tetragonal Zr4Cu3 (space group I4/mmm, No. 139), (001) face by r2SCAN meta-GGA → workfunction 3.99 eV
Pt7Sb (space group Fm-3m) by isotropic Eliashberg theory in PBEsol → Tc (isotropic Migdal–Eliashberg) 0.8 K
monoclinic Al2SiTe (space group C2/m, No. 12) by r2SCAN+rVV10 → formation enthalpy -0.18 eV atom⁻¹
Ruddlesden–Popper Sr3Zr2O7 (space group Cmc2_1, No. 36) by r2SCAN meta-GGA → formation enthalpy -3.48 eV atom⁻¹
orthorhombic SrSc2Te4 (space group Pnma, No. 62) by G0W0 with spin-orbit coupling → calculated VBM–CBM gap 1.30 eV
K2Pd2Sn (space group P-3m1) by the bands' velocities (r2SCAN, with PBEsol's spin-orbit correction) → r2SCAN plasma frequency 4.03 eV
KLiZnO2 (space group C2/m) by r2SCAN+rVV10 → net spin moment 0.00 μ_B/atom
C15 LaOs2 by r2SCAN meta-GGA → net spin moment 0.00 μ_B/atom
stannite Cu2ZnSiTe4 by HSEsol → calculated minimum direct energy gap 1.18 eV, calculated band gap including spin-orbit coupling 0.85 eV, mass density 5.84 g cm⁻³, formation energy ΔEcp relative to the most competing phases -8 meV/atom [experiment: band gap 1.47 eV (tetragonal), density 5.77 g/cm³ (stannite, 300 K, X-ray)]
tetragonal Pd2CuCd (space group P4/mmm, No. 123) by GGA-PBEsol → V/N 14.7 Å^3/atom
tetragonal AcGaN (space group P4/nmm, No. 129) by r2SCAN+rVV10 → frequency of the highest optical mode at q = 0 neglecting LO–TO splitting 469 cm-1
orthorhombic MgCrFe2B4 (space group Pmmm, No. 47), (001) face by GGA-PBEsol → specific surface energy 1.69 J/m^2
trigonal BaCu2SnS4 (space group P3_121, No. 152), temperature: 900, bands: hse06, carriers: holes, doping: 19 by phonons at Γ and the response to a field (r2SCAN) → AMSET input static dielectric constant ε0 11.6, effective phonon energy for polar optical scattering 26 meV
orthorhombic YNiIn2 (space group Cmcm, No. 63) by anisotropic Eliashberg theory in r2SCAN → Tc (anisotropic Eliashberg, r2SCAN) 0.0 K
orthorhombic CaAg2SiSe4 (space group I222, No. 23) by r2SCAN+rVV10 → mass density 5.23 g cm⁻³, formation energy ΔEcp relative to the most competing phases 42 meV/atom, cohesion energy 3.81 eV atom⁻¹
monoclinic Zn2Si2As3P (space group C2, No. 5), (001) face by r2SCAN+rVV10 → specific surface energy 1.02 J/m^2
rhombohedral CdMnSn2O6 (space group R3, No. 146) by r2SCAN, with HSE06's ε∞ → ε(0) 12.0
As2Te2S (space group P21/c) by HSE06 hybrid DFT → calculated VBM–CBM gap 1.53 eV
orthorhombic La4O4Se3 (space group Amm2, No. 38), (013) face by r2SCAN meta-GGA → specific surface energy 0.73 J/m^2
monoclinic Cu2MgSiSe2S2 (space group C2, No. 5) by perturbation theory (r2SCAN) → electronic dielectric constant supplied to AMSET 6.6
tetragonal Zn2HfO4 (space group P4_122, No. 91) by r2SCAN0 → calculated VBM–CBM gap 5.84 eV
YScO2(O2) (space group Cm) by r2SCAN meta-GGA → high-frequency dielectric constant ε∞ 4.20, frequency of the lowest-lying optic mode at the zone centre 166 cm-1, highest Γ-point phonon frequency including LO–TO splitting 908 cm-1, average frequency of the IR-active modes 317 cm-1
cubic Ti3ON3 (space group I-43m, No. 217) by isotropic Eliashberg theory in r2SCAN → superconducting critical temperature Tc (isotropic Migdal–Eliashberg, r2SCAN, with any spin–orbit coupling correction) 4.1 K
monoclinic MgRhP (space group P2_1/c, No. 14) by Meep, on r2SCAN+rVV10 → extinction ratio of the wire-grid polariser at a wavelength of 365 nm 28.7 dB, wire-grid polarizer transmittance at 365 nm 65 %
orthorhombic Ga2SiO5 (space group Pnnm, No. 58) by r2SCAN meta-GGA → compression modulus 144 GPa
orthorhombic In8SiO14 (space group Pmc2_1, No. 26) by r2SCAN with independent particles and HSE06's gap, at 589 nm → birefringence at 589 nm (if below the direct band gap) 0.003, real part of the refractive index at 589 nm (provided the direct gap exceeds the photon energy) 1.95
rock-salt LaAs by r2SCAN with spin-orbit coupling → E_inv (r2SCAN, negative for inverted bands) 0.23 eV
LuMoO4 (space group C2/c) by r2SCAN+U+rVV10, with HSE06's ε∞ → ε(0) 19.0
IrCu3 (space group Pm-3m) by r2SCAN, from the optical spectrum → ħω_p (Drude) 5.27 eV
olivine-type Mg2SiS4 (space group Pnma) by Boltzmann equation in r2SCAN → off-diagonal share of the lattice thermal conductivity at 300 K from r2SCAN Boltzmann transport 9.00 %, lattice thermal conductivity anisotropy ratio κ_max/κ_min at 300 K (BTE, r2SCAN) 2.04, 300 K lattice thermal conductivity (LTC) in the lowest-κ direction from r2SCAN Boltzmann transport calculations 3.21 W m-1 K-1, average phonon broadening relative to mode frequency at 300 K from the BTE with the r2SCAN functional 1.50 %, isotropic average of the lattice thermal conductivity at 300 K at the r2SCAN level 4.7 W m-1 K-1
tetragonal BeCdSn2P4 (space group I-4, No. 82), (100) face by r2SCAN+rVV10 → specific surface energy 0.98 J/m^2
trigonal CaAlSiH (space group P3m1, No. 156) by r2SCAN+rVV10 → mass density 2.31 g cm⁻³, formation energy ΔEcp relative to the most competing phases 4 meV/atom, cohesion energy 3.76 eV atom⁻¹